Calculated properties

DFT (r2SCAN) run on tetragonal rutile SnO₂, N incorporated on the O sublattice, total magnetic moment 1 μB for q = +4 and 2 μB for q = +3, metastable configuration at q = +4 (remark: it has rearranged away from the named sites; the same atoms are lower as another defect; one charge is never the lowest (negative U); one charge would lose its carrier to a band; from an extrapolated curve; such values missed their lab check) finished: relaxation energy (charge +4, from the geometry of charge +3) = 2.82 eV, relaxation energy (charge +3, from the geometry of charge +4) = 3.29 eV
rev-vdW-DF2 run on O split-off from surface-bound PtO(cod) on Pt(111), leaving Pt(cod)* and O*, cod: 1,5-cyclooctadiene (remark: this method puts whole depositions too far uphill) finished: reaction energy (each species adsorbed separately) = -0.53 eV
DFT (r2SCAN) run on HfSi2 [Cmcm], C49 structure, axes c < a < b, in tension along [100], other stresses relaxed finished: lowest phonon frequency (over a small supercell's wavevectors without the translations, negative if imaginary, at 7.5% tensile strain) = 2.45 THz, lowest phonon frequency (over a small supercell's wavevectors without the translations, negative if imaginary, at 10% tensile strain) = 0.86 THz
transition-state theory on rev-vdW-DF2//r²SCAN+rVV10 run on otherwise H-passivated C(111) diamond surface, reaction H(g) + NH2* → NH* + H2(g) (abstraction by a radical) at a surface C atom, next to an H-covered C atom, in-plane cell area 0.88 nm² (remark: r2SCAN+rVV10 missed its lab check on barriers) finished: log10 of the rate of crossing the barrier in s⁻¹ (from the gas at 1 Torr, per free site, 700 °C) = 5.1, log10 of the rate of crossing the barrier in s⁻¹ (from the gas at 1 Torr, per free site, 900 °C) = 5.1, log10 of the rate of crossing the barrier in s⁻¹ (from the gas at 1 Torr, per free site, 1100 °C) = 5.1
DFT (r2SCAN) run on amorphous multicomponent oxide with In, Ga and Zn cations in a mole ratio of 3:1:1, O atom (bonded to 1 In and 3 Zn; 3.29 Å from the defect) at an O vacancy holding one H (charge -1; as H on metal; the missing O was bonded to 2 In and 2 Zn; nearest metals Zn at 1.8 Å, Zn at 1.9 Å, In at 2.1 Å, In at 2.6 Å and Zn at 3.7 Å) (remark: not checked against measurements; a learned potential made the glass; it may ionize in a larger cell; metals trap two of the electrons, and in HSE06 such forms are almost never as stable as charge +1; without the cell's charged background, about 0.2 eV higher per unit of positive charge; with the core hole its sign may differ) finished: initial-state O 1s binding-energy shift (relative to its element's mean in the defect-free film) = 0.46 eV, initial-state O 1s binding-energy shift (relative to the same atom without the defect) = -0.09 eV
DFT (r2SCAN) run on HfSiO4 [I41/amd], N on O's site next to Si on Hf's site, charge -1 finished: Bader charge of Si (one atom 4.7 Å from the defect's centre) = 3.17 e
HSE06 on r²SCAN geometries run on amorphous In-Ga-Zn oxide (In:Ga:Zn = 5:1:6), Zn atom (bonded to 4 O; 3.50 Å from the defect) at an O vacancy (charge +2; the missing O was bonded to 1 In and 2 Zn; nearest metals In at 2.2 Å, Zn at 2.7 Å, Zn at 2.8 Å, Zn at 2.8 Å and Zn at 3.0 Å) (remark: such values missed their lab check; a learned potential made the glass; includes a lasting rearrangement of the glass) finished: quadrupole coupling C_Q of ⁶⁷Zn = 34.0 MHz
optB86b-vdW on r²SCAN geometries run on IrSi [Pnma], vacancy-assisted Cu migration, Si sublattice, paired with V_Si, lattice parameters b < a < c (remark: not checked against measurements) finished: solute-vacancy binding energy (positive if they attract) = 0.24 eV
ωB97M-V//ωB97X-D3(BJ) run on the gas-phase dissociation YCl2(OtBu)⁺ → YCl(OtBu) + Cl⁺ (remark: not checked against measurements) finished: dissociation energy at 0 K = 9.05 eV
hybrid DFT (HSE06) run on 4H-SiC, defect pair of a Si-site vacancy and vanadium incorporated on the Si sublattice, one Si(h) and one Si(k) site, total magnetic moment 0 μB in charge state +1 and 1 μB in charge state 0, metastable configuration for charge +1 (remark: the same atoms are lower as another defect; the spin is unsure; may be a broken-symmetry spin state) finished: mass-weighted displacement ΔQ between the charge states (+1/0) = 0.67 amu^½ Å, largest displacement of an atom between the charge states (+1/0) = 0.10 Å
r²SCAN on r²SCAN+rVV10 geometries run on hydroxylated wurtzite ZnO(0001) with a bridging OH density of 5.6 × 10¹⁴ cm⁻², C atom (in C4H12InN2; bonded to 3 H and N; C-N 1.44 Å; one of 2 alike) of the adsorbed product of the step O-H* + In(NMe2)3 → O-In(NMe2)2* + HNMe2, surface coverage 0.92 nm⁻² (remark: the slab has an unscreened polarization field; the product may have lower forms) finished: Bader charge of C (ground state) = 0.43 e, Bader charge of C (with the core hole, counting its charge) = -0.73 e, adsorbate's gain of Bader electrons with the core hole (which overstates the charge transfer) = 0.17, range of the initial-state C 1s shifts over the like atoms (highest less lowest) = 0.06 eV
TASK on r²SCAN geometries run on hafnium-doped anatase TiO₂ (I41/amd), 1.56% Ti-site substitution, 4.6×10²⁰ cm⁻³, neutral dopants arranged periodically, fixed undoped r2SCAN cell, without spin-orbit interaction (remark: not checked against measurements) finished: band velocity relative to the undoped band's (corrected for the array's band folding, conduction band, at the level that one electron per dopant would reach) = 1, spectral weight kept by the unfolded band (conduction band, at the level that one electron per dopant would reach) = 98 %, share of the band on Hf (conduction band, at the level that one electron per dopant would reach) = 0.1 %, share of the band on the replaced atom before doping (conduction band, at the level that one electron per dopant would reach) = 1.5 %
DFT (r2SCAN) run on oxygen vacancy near the Al₂SiO₅/GaN(0001) interface, 3.3 Å into the amorphous Al2SiO5 from interface 2, the N face, (000-1), of GaN against Al2SiO5, at a site bonded to 1 Al + 1 Si, Fermi level at the VBM of GaN, against O2 molecules (remark: one site in one model; a nearby site is lower; a lower state of another sort isn't counted; not checked against measurements) finished: formation energy (charge +1) = 4.74 eV
HSE06 on r²SCAN geometries run on amorphous In-Zn oxide (In:Zn = 5:1), In atom (bonded to 5 O; 3.08 Å from the defect) at an O vacancy holding one H (charge -1; as H on metal; the missing O was bonded to 3 In; nearest metals In at 1.8 Å, In at 2.1 Å, In at 2.4 Å, In at 3.4 Å and In at 3.6 Å) (remark: such values missed their lab check, which had only other elements; a learned potential made the glass; it may ionize in a larger cell; metals trap two of the electrons, and in HSE06 such forms are almost never as stable as charge +1) finished: quadrupole coupling C_Q of ¹¹⁵In = -166 MHz
PBEsol on HSE06 geometries run on ZrHfO₄ [Pc], La-Ga pair (La_Hf–Ga_Hf), polar orthorhombic phase, Hf and Zr in alternate (001) planes, charge -1, spin 1/2, about C1 symmetry, nucleus: Zr with 7 O at 2.05 to 2.24 Å, 2.24 Å from the atom with the most spin (remark: this charge is never the stable one) finished: quadrupole coupling eQVzz/h of ⁹¹Zr = -18.2 MHz, net spin on the atom (in its Voronoi cell) = -0.009 electrons
r²SCAN+rVV10 with HSE06 band edges run on stibnite Sb₂S₃ [Pnma], W interstitial (remark: a lower state may be missing; spin-orbit coupling matters here, and is left out; less sure for a partly filled d or f shell) finished: transition level above valence band (+5/+3) = 0.88 eV, transition level below conduction band (+5/+3) = 0.95 eV, transition level above valence band (0/-1) = 1.44 eV, transition level below conduction band (0/-1) = 0.39 eV, transition level above valence band (-1/-4) = 1.50 eV, transition level below conduction band (-1/-4) = 0.33 eV
r²SCAN+rVV10 run on amorphous GeS₂ network, one CH4 molecule, static geometry at the minimum-energy site of one simulation cell, centre 3.77 Å from the closest atom of the guest-free glass, closest contact H···S = 3.24 Å (remark: a learned potential made the glass) finished: harmonic wavenumber of the guest with the glass held still (7th highest mode) = 1310 cm-1, harmonic wavenumber of the guest with the glass held still (8th highest mode) = 1300 cm-1, harmonic wavenumber of the guest with the glass held still (9th highest mode) = 1300 cm-1, harmonic wavenumber of the guest with the glass held still (10th highest mode) = 120 cm-1, harmonic wavenumber of the guest with the glass held still (11th highest mode) = 90 cm-1
binary-encounter-Bethe (BEB) theory on G0W0 levels//ωB97X-D3(BJ) run on gaseous As(iPr)3, name: triisopropylarsine (remark: not checked against measurements) finished: electron energy at the peak of the ionization cross section = 68 eV
r²SCAN ΔSCF on r²SCAN+rVV10 geometries run on aminated monoclinic HfO₂(001) slab with 3.8 NH₂ and 3.8 OH per nm², both in bridge sites, surface Hf atom (bonded to 6 O; 1.7 Å below the adsorbate-free surface's top heavy atom) beside intact adsorbed hexafluoroacetylacetone (enol), surface coverage 0.95 nm⁻² (remark: its lab check passed, but had no case like this; the surface is metastable, as it has a lower form; its calibration, in a metal, may not carry over; at best metastable, as a reacted form is lower; a bond of the surface opens; less sure for a transition metal in a compound) finished: core-level Hf 4f7/2 binding energy (from the vacuum level of the adsorbate-free surface, calibrated to one measured line) = 20.85 eV
HSE06 ΔSCF run on amorphous HfO₂/amorphous InGaZnO₄ heterostructure, Hf atom (bonded to 7 O at 1.93 to 2.40 Å; bonded to the added O; 3.9 Å into the amorphous HfO2 from the interface) at interstitial O (charge +1; spin moment 1 μB; 4.2 Å into the amorphous HfO2 from the interface) in a stack (remark: atoms' shifts narrowly missed their lab check; one small model of the interface; the mean of any spin-split line; includes a wider rearrangement of the stack; atoms move off their sites; the frozen core made Hf's shifts 21% too large in test molecules) finished: core-level Hf 4f binding-energy shift (relative to the same atom without the defect) = -0.26 eV
HSE06+D3(BJ)//r²SCAN+rVV10 run on InP(110)-supported Sb_2 cluster (bare support), unreacted on the surface (remark: the same calculation in r2SCAN+rVV10 missed its lab check) finished: energy of the heaped or upright form less the flat-lying form = 1.01 eV
HSE06 + transition-state theory with a kT/h prefactor run on N dangling bond (backed by three Si) near the interface of Si3N4 on Si(111), 5.2 Å into the amorphous Si3N4 from interface 1, total charge 0, reaction: N-H + H′2 → N-H′ + HH′ (remark: one path at one site in one model; more than one step, with one saddle converged; not checked against measurements) finished: log10 of the zero-point-corrected forward rate per second (at 125 °C) = -5.6, log10 of the zero-point-corrected forward rate per second (at 400 °C) = 2.2, log10 of the zero-point-corrected reverse rate per second (at 125 °C) = -5.6, log10 of the zero-point-corrected reverse rate per second (at 400 °C) = 2.2
harmonic transition-state theory on rev-vdW-DF2 run on bond-breaking step CH₃CH₂OH* → CH₃CH₂O* + hydrogen adatom on molybdenum (110) with a preadsorbed CH₂CHCH₂ density of 2.7 nm⁻², periodic surface cell of 1.12 square nanometres (remark: this method missed its lab check on clean surfaces' barriers) finished: log10 of the forward rate constant in s⁻¹ (200 °C) = 12.3, log10 of the forward rate constant in s⁻¹ (300 °C) = 12.4, log10 of the forward rate constant in s⁻¹ (400 °C) = 12.5, log10 of the backward rate constant in s⁻¹ (300 °C, per site at unit coverages) = -1.8
DFT (PBEsol) run on Cu diffusion along the coincidence interface of Ru(0001) with TiN(001), 16:11 surface unit cells, twist angle 4.3°, in-plane strain in TiN of 3.1% and -0.2% (remark: the same calculation in r2SCAN missed its lab check; an idealized interface) finished: activation energy including any defect formation (along [2-1-10]) = 3.59 eV, activation energy including any defect formation (along [01-10]) = 3.59 eV, activation energy in the easiest direction minus the bulk's = -1.43 eV, activation energy in the easiest direction minus the bulk's, plus the segregation energy = -2.82 eV
HISS run on interstitial H near the interface of SiO2 on the polar faces of 4H-SiC (model 3), 0.1 Å into the amorphous SiO2 from interface 2, the C face, (000-1), of 4H-SiC against SiO2, bonded to 1 C at charge +1, bonded to 1 Si at charge -1 (remark: one site in one model; a metastable level in HSE06; its depth differs with its charge; the same calculation in HSE06 missed its lab check) finished: transition level above valence band of 4H-SiC (0/-1) = 2.02 eV
DD-PBE0 on HSE06 geometries run on BN [F-43m], C on N's site next to O on N's site, charge +1, spin 1/2, about C1 symmetry, nucleus: N with 4 B at 1.54 to 1.59 Å, 2.6 Å from the atom with the most spin finished: isotropic ¹⁴N hyperfine coupling a = 4.86 MHz, axial ¹⁴N hyperfine coupling b (A∥ = a + 2b) = 3.53 MHz, quadrupole coupling eQVzz/h of ¹⁴N = 0.49 MHz, net spin on the atom (in its Voronoi cell) = 0.053 electrons
r²SCAN-D4/SMD//B3LYP-D4 run on the aqueous cleavage of the Si-Ge bond of SiH-Ge at a corner of a ten-atom cage cut from silicon and capped with H, as on a (111) face, with Si elsewhere (a cluster model of SiGe) by HF2⁻, 3 further explicit waters, etchant at 1 mol/L, associative path (remark: this method missed its lab check; no saddle was found, so a constrained structure stands in for it) finished: Gibbs energy of the second transition state relative to the separated reactants (Si-Ge breaks, 25 °C) = 94.4 kJ/mol
DD-RSH-CAM run on Ga7AlAs8 [F-43m], interstitial Pt, an ordered alloy (remark: a lower state may be missing; a further charge may be stable; a charge may not be stable; this method missed its lab check) finished: highest stable charge = 1 e
r²SCAN+rVV10 run on free-standing rutile (P42/mnm) TiO₂(100) slab with 6 cation layers, cell: 2×2, cell area: 54 Å², HF uptake: 5 per face per cell (remark: not checked against measurements) finished: surface energy (mean of both faces, relative to the crystal and free HF at 0 K) = -0.87 J/m2, energy change from the bare film (per HF taken up, negative if favorable) = -1.375 eV
RPBE on r²SCAN geometries run on HfN [Fm-3m], Ge incorporated on the N sublattice (remark: not checked against measurements) finished: solution energy (against bulk Ge and N2) = 5.54 eV
TASK on r²SCAN geometries run on InAlP2 (P-4m2) with Se on 3.12% of the P sites (6.8×10²⁰ cm⁻³), ordered alloy, periodic array of neutral dopants, at the undoped r2SCAN lattice, no spin-orbit coupling (remark: not checked against measurements) finished: shift on doping of the lowest level into which the conduction band edge splits = -0.174 eV, spectral weight of the lowest level into which the conduction band edge splits = 45 %, shift on doping of the second-lowest level into which the conduction band edge splits = 0.021 eV, spectral weight of the second-lowest level into which the conduction band edge splits = 50 %
HSE06 on r²SCAN+rVV10 geometries run on polar orthorhombic ZrO₂ (space group Pca2_1) with 6.25% of the cations replaced by Mg and 6.25% by Mo, σ = 0, Zr₂₈Mg₂Mo₂O₆₄ SQS (one configuration), lowest path found for P reversal of 32 f.u., no constraint on the path (remark: not checked against measurements; the saddle is unconfirmed) finished: switching barrier = 4.7 meV per formula unit